DFT results

compound  symmetry  system  method  remark  ΔEB(Ca 2p) relative to Ca_La (q = -1) [eV]
rhombohedral LaAlO3  R-3c  Ca on La's site next to Si on Al's site, charge 0, atom: Ca with 12 O at 2.49 to 2.88 Å, part of the defect  HSE06 ΔSCF on r2SCAN geometries  such values missed their lab check, which had only other elements  0.11